Simulation summary

crystal	symmetry	case	method	remark	result
W2MoGe2Si4	I4mm, #107	(1 1 0) surface plane, 6.9-Å-thick slab	GGA-PBEsol	-	calculated band gap E_g 0.00 eV
NaLiBe2P2	P-3m1, #164	(11-20) surface plane, 9.1-Å-thick slab	HSEsol	doubtful: it includes the strain energy of another functional's geometry	E_surf 0.79 J/m2
Sc5C	R-3m, #166	-	GGA-PBEsol	-	minimum optical phonon frequency ω_min at the Γ point (imaginary modes negative) 45.67 cm^-1
CdHg4S2Se3	Cm, #8	-	Stillinger-Weber (force field)	-	G_H 23.27 GPa; E_VRH 61.43 GPa; maximum zone-centre phonon frequency ω_max of the modelled cell 354.1 cm^-1; alloy formation enthalpy from the Cm parent compounds Cd5S2Se3 and Hg5S2Se3 2.323 meV/atom; Poisson's ratio (Hill) 0.320; longitudinal wave velocity of the polycrystalline aggregate 3.418 km/s
Nb6WAl	Pm-3, #200	neutral Nb_W, relative to the pure elements, supercell of 32 atoms	vdW-DF-cx	doubtful: it includes the strain energy of another functional's geometry	formation energy E_f 0.16 eV
ordered GaP0.5As0.5	Pca21, #29	(1 1 0) surface plane, 9.6-Å-thick slab	r²SCAN	-	CBM depth below vacuum 4.20 eV
Bi2Te2Se	P21/m, #11	(0 1 0) surface plane, 4.3-Å-thick slab	MACE-MPA-0+D3(BJ) (machine-learned potential)	-	E_surf 0.41 J/m2
Au5Zn4Al	P4/mmm, #123	(1 1 0) surface plane, 4.5-Å-thick slab	r²SCAN	-	WF 4.64 eV
Zr2PtGa2	P4/mbm, #127	-	HSE	doubtful: it includes the strain energy of another functional's geometry	ΔH_f -0.97 eV per atom
LaCuSe2	P21/c, #14	P_Se (3-fold site), site fraction 1/16	GGA-PBEsol	-	energy of substitution 1.41 eV
Ti10B5CSi4	Pm, #6	-	r²SCAN	-	ΔH_f -0.58 eV per atom
AgCuIn2S4	I-42m, #121	(1 0 0) surface plane, 8.5-Å-thick slab	r²SCAN	-	E_surf 0.99 J/m2